First-principles data

formula	space group	case	functional	remark	result
pair of neutral Rb and Mo atoms in vacuum	-	lowest-lying state found, central collision (b = 0), energy in the centre-of-mass frame	scalar-relativistic CCSD(T)	not checked against measurements	internuclear separation at closest approach for E = 10 eV 1.756 Å; internuclear separation at closest approach for E = 30 eV 1.469 Å; internuclear separation at closest approach for E = 100 eV 1.166 Å; internuclear separation at closest approach for E = 300 eV 0.908 Å; internuclear separation at closest approach for E = 1000 eV 0.646 Å; internuclear separation at closest approach for E = 3000 eV 0.463 Å
a-InGaZnO₄ cooled at a rate of 270 × 10¹² K/s	-	Ga atom (bonded to 4 O; 3.62 Å from the defect) at interstitial H (charge +1; as a hydroxyl; nearest metals Ga at 2.4 Å, Zn at 2.6 Å, Ga at 2.6 Å, In at 2.7 Å and In at 2.7 Å)	LAK on r2SCAN geometries	such values missed their lab check; a learned potential made the glass	NQCC C_Q for Ga-71 20.2 MHz
MeSO3H adsorbed on hydroxylated α-Al2O3(0001), with 15.3 bridging OH per nm²	-	coverage 0.73 per nm², reacted: split into CH3SO3 (unbound) and H (on O), 1 O-H bond opened	ωB97M-V//r2SCAN+rVV10	not checked against measurements; other products may be lower	reactive adsorption energy from the gas (negative if exothermic) -1.48 eV
H-passivated Si(100)-2×1 surface made up of H–Si–Si–H dimers	-	band of the symmetric C-H stretch of CH2 bonded to C and Si (mixed with the C-H stretch of CH2 bonded to two C; one mode per cell) at the reacting site after the step Si-H* + Si(nPr)(OMe)3 → Si-Si(nPr)(OMe)2* + MeOH, computational cell 1.2 nm² in area	PBEsol	the product may have lower forms	average bond length for the stretching mode 1.108 Å
Ga₂O₃ in the amorphous phase	-	Ga atom (bonded to 5 O at 1.89 to 1.99 Å), defect-free, melt-quenched sample 2	r2SCAN with semicore states	such values missed their lab check; a learned potential made the glass	NQCC C_Q for Ga-71 15.4 MHz
Ti₅Ge₃	P6₃/mcm	geometry optimized at the r²SCAN level	HSE06	-	ρ₀λ product along a (constant mean free path approximation) 30.1 ×10⁻¹⁶ Ω m²; ρ₀λ product along c (constant mean free path approximation) 18.9 ×10⁻¹⁶ Ω m²; ρ×λ figure of merit (constant mean free path, from the isotropic average of the conductivity tensor) 25.2 ×10⁻¹⁶ Ω m²
gas-phase reaction Al(acac)Cl2 → Al(CH3)Cl2 + CH3C(O)CHCO	-	acac: acetylacetonate	r2SCAN-D4//PBE0-D3(BJ)	the same calculation in ωB97M-V missed its lab check on main-group barriers; the saddle lies below the separated products; a bond opens before this saddle, over an unknown barrier	enthalpy barrier at 298 K for one step 267.3 kJ/mol
rutile TiO2 with 1 Al for Ti and 1 interstitial H in 8 formula units	-	lowest arrangement found, (110) film clamped to the lattice of IrO2, space group P1, the ideal rutile cell's axes a ≤ b, single domain at 0 K and fixed strain	PBEsol	the same calculation in r2SCAN+rVV10 missed its lab check; the cell is polar, so this may be a frozen ferroelectric's response; undoped rutile TiO2 comes out much too soft	lowest principal static dielectric constant 41.7; second-largest eigenvalue of the total (electronic + ionic) dielectric tensor 65.9; largest eigenvalue of the static dielectric tensor 83.3
Gd,Ta-codoped polar orthorhombic Hf₀.₅Zr₀.₅O₂ (Pca2₁) with 3.12% Gd and 3.12% Ta on the cation sites	-	zero external stress, single Hf₁₅Zr₁₅GdTaO₆₄ SQS cell, concerted ferroelectric switching by O migration across the cation layers via Pbcm	HSE06 on r2SCAN+rVV10 geometries	not checked against measurements	polarization reversal barrier 178.2 meV per formula unit
short-circuited thin-film capacitor of (001)-oriented P4mm PbTiO₃ contacted by the SrO planes of two SrRuO₃(001) electrodes	-	17 cation planes thick, ending in TiO2, cubic perovskite SrRuO3 strained to fit the film, abrupt single-domain model, with Sn in place of all the outermost cations at its top interface, at the top electrode	PBEsol with a finer k-mesh on r2SCAN+rVV10 geometries	the same calculation in r2SCAN+rVV10 missed its lab check; sensitive to spin; a band edge is near the Fermi level in r2SCAN+rVV10, so carriers may spill into the film; carriers spilled into the film in r2SCAN+rVV10, so barriers and fields reflect a pinned band edge, not the interface; includes any change in the interface's bonding	electron barrier change ΔΦn upon polarization switching (away from the electrode minus toward it) 1.10 eV
5-layer stack of BN in Ab Bc Ca Ac Ba stacking	-	site order: bottom to top, uppercase = anion	rev-vdW-DF2	not checked against measurements	interlayer distance between the facing atomic planes of layers 1 and 2 from the bottom 3.272 Å; interlayer distance between the facing atomic planes of layers 2 and 3 from the bottom 3.262 Å; interlayer distance between the facing atomic planes of layers 3 and 4 from the bottom 3.279 Å; interlayer distance between the facing atomic planes of layers 4 and 5 from the bottom 3.273 Å
zinc-blende SiGe	-	point defect Siᵢ, an ordered alloy, charge +1, spin 1/2, about C1 symmetry, nucleus: Si with 3 Ge at 2.35 to 2.49 Å and 1 Si at 2.41 Å, with the most spin	HSE06	this charge is never the stable one; sensitive to the k-mesh	integrated spin magnetization in the atom's Voronoi volume 0.362 electrons; spin-up minus spin-down s occupation in the atom's PAW sphere 0.013 electrons; net p-electron spin within the atom's projector augmented-wave sphere 0.136 electrons; d-projected spin magnetization within the atom's PAW sphere 0.003 electrons
gas-phase dissociative ionization e⁻ + GaH(OiPr) → GaH⁺ + OiPr + 2 e⁻	-	-	CCSD(T)//ωB97X-D3(BJ)	not checked against measurements	thermodynamic energy threshold E_thr at 0 K 10.93 eV
dehydrated a-SiO₂ (strained, exposed Si sites, 1.4 free OH nm⁻²)	-	N atom (in H6NSi2; bonded to 2 Si, and to Si of the surface) of reacted trisilylamine (split into H6NSi2 (on Si) and SiH3 (on O)), adsorbed at an areal density of 0.69/nm²	r2SCAN ΔSCF on r2SCAN+rVV10 geometries	its lab check passed, but had no case like this; one small patch, and a learned potential made the glass; the surface is metastable, as it has a lower form; other products may be lower	N 1s BE (vs. E_vac of the adsorbate-free surface, one-point calibration to experiment) 403.58 eV
the gas-phase dissociative ionization e⁻ + SnH2Et → SnH2 + C2H5⁺ + 2 e⁻	-	-	CCSD(T)//ωB97X-D3(BJ)	not checked against measurements	thermodynamic energy threshold E_thr at 0 K 9.64 eV
SiBr4 adsorbed on Si/Ti-terminated C54-TiSi2(131) (axes a < b < c)	-	-	RPBE//rev-vdW-DF2	the same calculation in rev-vdW-DF2 missed its lab check; a pose with a barely broken bond is lower; some starts fell apart, so it may be short-lived	Ead (negative = bound) 0.16 eV; formation energy relative to HBr(g), SiH₄(g) and H₂(g) -2.47 eV
Al/F co-doped Hf₀.₅Zr₀.₅O₂ (antipolar o-phase, Pbca, 3.12% Al on cation sites, 1.56% F on anion sites)	-	relaxed lattice parameters and positions (zero stress), one Zr₁₆Hf₁₅AlO₆₃F SQS, no configurational averaging	r2SCAN+rVV10	not checked against measurements	calculated band-gap energy (counting any defect levels) 4.44 eV
β-Si₃N₄	-	point defect As_Si	HSE06	this charge state isn't settled	closest arsenic–nitrogen distance, charge state +1 1.77 Å; Δr(As) from the lattice site, q = +1 0.02 Å; closest arsenic–nitrogen distance, charge state -1 1.85 Å; Δr(As) from the lattice site, q = -1 1.53 Å; closest arsenic–nitrogen distance, charge state -3 1.93 Å; Δr(As) from the lattice site, q = -3 1.93 Å
aqueous conversion of C5H8O2 (singlet, protonated at C) to C5H8O2 (singlet, closed by a hydrogen bond from an acidic OH to another of its oxygens, protonated at carbonyl O)	-	ligand, in any protonation state: acetylacetonate	r2SCAN-D4/SMD//B3LYP-D4 with no outer waters	not checked against measurements	ΔG° at 25 °C -13.5 kJ/mol
rutile TiO2	P42/mnm	Cr on Ti's site	r2SCAN with HSE06 band edges	such peaks were too low in GaN; this method missed its lab check on levels	peak photon energy emitted if electron capture by the 0 charge state is radiative 1.26 eV
gas-phase reaction CoCp2 → CoCp + Cp	-	-	a collision-limit estimate on r2SCAN-D4//PBE0-D3(BJ)	not checked against measurements; a ground state's spin is unsure	log₁₀ of the upper-bound high-pressure-limit rate coefficient in s⁻¹ at 200 °C -22.7; log₁₀ of the upper-bound high-pressure-limit rate coefficient in s⁻¹ at 300 °C -15.2; log₁₀ of the upper-bound high-pressure-limit rate coefficient in s⁻¹ at 400 °C -10.0
4H-SiC(0001), otherwise H-terminated	-	reaction SiH2Cl2(g) → SiH2Cl* + Cl* (dissociative adsorption) at two neighbouring top atoms (bare Si and bare Si), slab model with a 0.98 nm² lateral cell	r2SCAN+rVV10	its electronic state is in doubt	net charge of the reacting Cl atom from Bader analysis of the transition state -0.78 e
gas-phase dissociative electron attachment e⁻ + NMe3 → CH2NMe2⁻ + H	-	parent molecule: trimethylamine	CCSD(T)//ωB97X-D3(BJ)	not checked against measurements	thermodynamic energy threshold E_thr at 0 K 4.13 eV
NiAl	Pm-3m	slip by [001] on (110), under 3% tensile strain along the plane's normal, counting the work against that constant stress	RPBE on r2SCAN geometries	not checked against measurements	unstable stacking fault energy γ_usf with relaxation only normal to the slip plane 824 mJ/m²